Computed values

Task: estimate the HSE06 result for the tetragonal Ga₃Rh (100) surface (P4₂/mnm) (16.2 Å film).
Answer: density of electronic states g(E) within roughly 0.2 eV on either side of the Fermi level 0.251 states/eV per atom

Task: estimate the HSE06 result for tetragonal InZn₂Hf₃ (P4/mmm).
Answer: density of electronic states g(E) within roughly 0.2 eV on either side of the Fermi level 0.610 states/eV per atom

Task: estimate the PBEsol result for the cubic Ga₂Sc₆N (111) surface (Fm3̄m) (10.0 Å film).
Answer: density of electronic states g(E) within roughly 0.2 eV on either side of the Fermi level 1.128 states/eV per atom

Task: estimate the HSE06 result for the orthorhombic Y₂Mg (001) surface (Cmcm) (13.5 Å film).
Answer: density of electronic states g(E) within roughly 0.2 eV on either side of the Fermi level 1.030 states/eV per atom